Computed values

Compound, Space group, System, Functional, Remark, Result, experimental value
bare W(110), -, "reaction Hf(NMe2)4 → Hf(NMe2)3* + NMe2* (Hf(NMe2)4 = tetrakis(dimethylamido)hafnium) at a full inhibitor layer of methanesulfonic acid (bound by MeSO3H → CH3SO3* + ½ H2; 6.1 per nm²), less one molecule per cell,, 1.48 nm² cell", rev-vdW-DF2//r2SCAN+rVV10, "not checked against measurements; a lower path may exist; from a constrained structure, not a true saddle; its electronic state is in doubt; the inhibitors move aside, over an unknown barrier", E_a from the adsorbed state 3.56 eV, -
amorphous InGaZnO4 generated with a cooling rate of 3 K/ps, -, "O atom (neighbours Ga at 1.93 Å (which has 4 O), Ga at 1.98 Å (5 O), Zn at 2.06 Å (4 O), In at 2.33 Å (6 O); 2.44 Å from the defect) at an O vacancy (charge 0; the missing O was bonded to 1 In, 1 Ga and 2 Zn; nearest metals Zn at 1.4 Å, Zn at 1.7 Å, In at 2.3 Å, Ga at 2.7 Å and Ga at 3.1 Å), broadening = 1 eV, energy calibrated to expt. ZnO peak", r2SCAN with half a core hole, not checked against measurements; a learned potential made the glass; includes a lasting rearrangement of the glass, O K-edge absorption intensity at the top of peak 1 of 2 (as a cross section) 1.44 Mb; O K-edge absorption cross section at the 2nd of 2 peaks 0.88 Mb, -
the Σ35 (513)[11-2] symmetric tilt grain boundary in bcc Mo, -, -, r²SCAN, not checked against measurements, ideal work of separation 4.44 J m-2, -
gaseous GeMeBr, -, name: bromo(methyl)germanium, ωB97X-D3(BJ), -, energy of zero-point vibrations 0.992 eV; lowest vibrational frequency in the harmonic approximation 98 1/cm; highest harmonic vibrational frequency 3150 1/cm, -
gas-phase protolysis Ru(EtCp)(dmpd) + HI → Ru(EtCp)I + Hdmpd, -, "Hdmpd: 2,4-dimethyl-1,3-pentadiene, dmpd: 2,4-dimethylpentadienyl", ωB97X-D3(BJ), -, molar reaction entropy Δ_rS at T = 298 K and p = 1 bar 95.9 J/(mol K); zero-point vibrational energy contribution to the heat of reaction 7.4 kJ mol⁻¹, -
"substrate-free ZrO2 film 5 cation layers thick, cut parallel to the (010) plane of the monoclinic P21/c crystal", -, zero adsorbate coverage, r2SCAN+rVV10, not checked against measurements; it may have no barrier to the lower form; only metastable, average bond length d_avg of O coordinated to 2 metal atoms at the surface with higher E_vac 1.99 angstrom; mean net atomic charge from Bader analysis for oxygen bonded to 2 cations at the surface with the higher vacuum energy level -1.24 e; average bond length d_avg of O coordinated to 4 metal atoms at the surface with higher E_vac 2.24 angstrom; mean net atomic charge from Bader analysis for oxygen bonded to 4 cations at the surface with the higher vacuum energy level -1.38 e, -
"Hf0.5Zr0.5O2:Ga (Pca2₁, 6.25% cation-site substitution, 1.56% of O sites vacant for charge balance)", -, "in-plane lattice fixed to the polar phase's (001) plane at -2% biaxial strain, most stable orientation of this phase, one Hf15Zr15Ga2O63 special quasirandom structure", r2SCAN+rVV10, -, "effective coordination number of O 3.3; d_mean(O), bond length 2.120 angstrom", -
Al, Fm-3m, "cleavage fracture along a (111) sheet of O_i defects, 1 O per 4 primitive in-plane unit cells (planar density 3.63 × 10¹⁴ cm⁻²), electrically neutral cell, fracture plane between layers initially 2.30 Å apart", PBEsol on rescaled r2SCAN geometries, not checked against measurements, "change in relaxed work of separation per O atom (bulk-to-surface segregation energy, negative if embrittling) -0.94 eV; relative change in relaxed W_sep vs. the pure crystal -27.7 %; relaxed work of separation W_sep (both surfaces combined) 1.413 J m-2", -
stumpflite (PtSb), -, -, RPBE, -, cell parameter a 4.254 angstrom; unit-cell edge length c 5.589 angstrom, "a = 4.13, c = 5.483 Å (NiAs type)"
"Hf0.5Zr0.5O2:Sc (Pca2₁, 6.25% cation-site substitution, 1.56% of O sites vacant for charge balance)", -, "(001) film, ε_xx = ε_yy = -2%, single SQS cell (Hf15Zr15Sc2O63)", GGA-PBEsol, not checked against measurements, "mean static relative permittivity at constant strain 22.6; ε_zz^S (static, z along the film normal) 24.7; mean high-frequency relative permittivity 5.29; static dielectric constant along the long a axis at fixed strain 19.6; static relative permittivity ε_r along the b axis at constant strain 23.4; ε_33^S (static, polar axis c) 24.7", -
gas-phase dissociative electron attachment e⁻ + SnH3Ph → SnH2Ph + H⁻, -, -, r2SCAN-D4//ωB97X-D3(BJ), not checked against measurements, thermochemical threshold at 0 K 2.37 eV, -
C + Ti system (two neutral atoms in free space), -, "lowest state found, referenced to the free atoms", scalar-relativistic CCSD(T), not checked against measurements, interaction energy at a separation of 0.35 Å 844.1 eV; interaction energy at a separation of 0.4 Å 608.8 eV; interaction energy at a separation of 0.45 Å 453.3 eV; interaction energy at a separation of 0.5 Å 342.9 eV; interaction energy at a separation of 0.6 Å 194.2 eV; interaction energy at a separation of 0.7 Å 107.4 eV, -
"1,2,4-triazole adsorbed on β-Si3N4(0001) with 6.0 NH2 and 6.0 NH per nm²", -, "undissociated, 0.67 molecules/nm²", RPBE-D3//r2SCAN+rVV10, not checked against measurements, "E_slab+ads − E_slab − E_ads,free -0.70 eV", -
the gas-phase reaction Ga(NEtMe)3 + H2O → Ga(NEtMe)2(OH) + HNEtMe, -, -, transition-state theory on r2SCAN-D4//PBE0-D3(BJ), not checked against measurements; the saddle lies below the separated products; the reactants first form a complex; the barrier from the reactants' complex may be much higher, decadic logarithm of the rate per molecule (s⁻¹) at T = 200 °C with 100 Pa of the co-reactant 5.7; decadic logarithm of the rate per molecule (s⁻¹) at T = 300 °C with 100 Pa of the co-reactant 5.0; decadic logarithm of the rate per molecule (s⁻¹) at T = 400 °C with 100 Pa of the co-reactant 4.5, -
gas-phase dissociative ionization e⁻ + RhCp(CO)(NMe3) → Rh(CO)(NMe3)⁺ + Cp + 2 e⁻, -, -, ωB97M-V//ωB97X-D3(BJ), not checked against measurements; a ground state's spin is unsure, thermochemical threshold at 0 K 9.46 eV, -
wurtzite ZnO, -, "Zr on the Zn site (Zr_Zn), Δμ_i = 0 for all elements, relative to the elemental phases", r2SCAN with HSE06 band edges, not checked against measurements, defect formation energy at mid-gap -5.45 eV; stable charge state q at midgap E_F 2 e, -